crystal  symmetry  system  method  calculated band gap [eV]
Cd6 S2 Se1 Te3  P3m1  -  DFT-LDA  0.00
Pd3Ag2  P4/mmm  +1% biaxial strain in the (001) plane  HSE  0.00